Computed values

Task: estimate the rev-vdW-DF2//r²SCAN+rVV10 result for the reaction O-H* + Ru(chd)(CO)3 → O-Ru(CO)3(chd·H)* (Ru(chd)(CO)3 = tricarbonyl(1,3-cyclohexadiene)ruthenium) at a full inhibitor layer of butylphosphonic acid (bound by BuPO3H2 + OH* → PC4H10O3* + H2O; 3.4 per nm²), less one molecule per cell, on OH-terminated amorphous SiO2 (4.1 OH nm⁻²) (1.45 nm² cell) (remark: not checked against measurements; one patch of a glass that a learned potential made; the slab has a lower form).
Answer: ΔE‡ relative to the separated reactants 2.03 eV, surface reaction barrier starting from the adsorbed state 2.75 eV, increase in TS energy caused by the inhibitor, relative to the uninhibited surface, each at its best site 2.07 eV and final-state energy with products adsorbed, relative to reactants at infinite separation 0.87 eV